Compound; System; Theory; Remark; Highest occupied state of the slab's upper half relative to the vacuum level [eV]; Conduction band minimum of the slab's upper half relative to vacuum [eV]
rearranged F-bearing amorphous HfO2 surface in which 2.5 O atoms per nm² have each been replaced by 2 F; 1.20 nm² cell; HSE06//r2SCAN+rVV10; "a rebuilt layer, which a real surface needn't reach; one patch of a glass that a learned potential made; the slab may be too thin"; -9.69; -3.27